First-principles data

At the r2SCAN+rVV10 level, the reaction B-C + H2 → B-H + H-C of one molecule with one B-C bond in amorphous Si28B24N54C8H10 cell representing SiBCN with 8 at.% H (at one 1.72 Å bond picked for a low transition state, with the attacked B bonded to 1 N and 2 C, and the leaving C to 4 B at angles of 87°, 109° and 119° to the bond, with the molecule beside it, before it reacts) (remark: the glass is a bond-switching model) shows an atoms-in-molecules (AIM) charge on the B undergoing attack of 1.93 e, a Bader charge on the leaving C atom of -2.48 e, a QTAIM charge of the molecule's attacking H atom of 0.02 e and a Bader charge on the transferred H atom of -0.03 e.
According to r2SCAN+rVV10, the reaction B-O + H2O → B-OH + H-O of one molecule with one B-O bond in borophosphosilicate glass with three B and two P to 14 Si (modelled as Si28B6P4O75) (at one 1.38 Å bond picked as typical, with the attacked B bonded to 3 O, and the leaving O to 1 B and 1 P at an angle of 142° to the bond, in the product) (remark: the glass is a bond-switching model) has an atoms-in-molecules (AIM) charge on the B undergoing attack of 2.42 e, a Bader charge on the leaving O atom of -1.44 e, a net atomic charge of the molecule's O from Bader analysis of -1.44 e and a Bader charge on the transferred H atom of 0.68 e.